| Crystal | Space group | Method | Shear elastic modulus [GPa] | Elastic modulus [GPa] | Poisson ratio | Theoretical density [g cm⁻³] | Incompressibility K [GPa] | Universal elastic anisotropy index |
|---|---|---|---|---|---|---|---|---|
| Sr2Ag4InSn3 | P-4m2 | r²SCAN | 19.3 | 51.9 | 0.35 | 7.06 | 56.3 | 0.29 |
| tetragonal In₄RuY₅ | P4/mmm | r²SCAN | 21.2 | 57.7 | 0.36 | 6.65 | 69.0 | 23 |
| CaRuCuGe2 | I-4m2 | r²SCAN | 46.8 | 121 | 0.29 | 6.62 | 98.3 | 0.30 |
| orthorhombic Y₃Si₅ | Fdd2 | r²SCAN | 60.9 | 148 | 0.22 | 4.19 | 87.4 | 0.22 |